Computed values

Compound	Symmetry	Functional	Average volume per atom [A^3/atom]
CrRu2O6	P42/mnm	r2SCAN+U	10.3
Y3Ru2Ge3	Cmcm	r²SCAN	20.1
Th3NbInSn4	Cmcm	PBEsol	25.8
Lu4O4NCl	P-3m1	PBE	15.1